[DFT-r2SCAN] amorphous In2O3 (in cells of 150 atoms) (remark: a learned potential made the glass): share of linked metal-oxygen polyhedra that share a corner = 67 %, share of linked metal-oxygen polyhedra that share an edge = 32 %, share of linked metal-oxygen polyhedra that share a face = 1 %